Simulation summary

As measured, TiO2 (Pbca) has a refractive index of 2.7 (brookite) and a size of the birefringence of 0.1173 (brookite, at 589 nm, 298 K).
Q: What does r2SCAN with independent particles and G0W0's gap, at long wavelengths give for brookite TiO2 (gap: G0W0, wavelength: 589, thickness: 500)?
A: The long-wave refractive index by independent particles is 2.35 and the long-wave birefringence by independent particles is 0.078.

Q: What does r2SCAN give for LiMgInO3 (#44)?
A: The density is 5.25 g/cm³, the energy above competing phases is 14 meV/atom and the cohesive energy is 4.65 eV/atom.